Simulation summary

According to r2SCAN+rVV10 shifted to the HSE06 gap, Cs3Y2ScS6 (C2/m) has an onset of direct absorption at 1 per μm of 3.58 eV, a computed onset above band gap of 0.67 eV, an onset of direct absorption at 10 per μm of 3.72 eV, a direct absorption at 589 nm of 0.00 per μm and an efficiency of an ideal solar cell 0.5 μm thick by direct absorption of 0.8 %.